Formula	Symmetry	Functional	Result
CmP₃O₉·3H₂O	P6̄	HSE06	calculated band gap 7.06 eV
In₂Zn₂MgBa	P3̄m1	r2SCAN	width of hyperbolic range 0.00 eV; mean interband ε2 from 800 to 2500 nm 25
CoGe₄	P3₁21	r2SCAN	states at the Fermi level 0.22 per eV per atom
Zn₂HgTe₃	Cc	r2SCAN shifted to the HSE06 gap + SOC	calculated onset above band gap 0.00 eV; onset of direct absorption at 10 per μm 2.39 eV; direct absorption at 589 nm 5.5 per μm; efficiency of an ideal solar cell 0.5 μm thick by direct absorption 27.9 %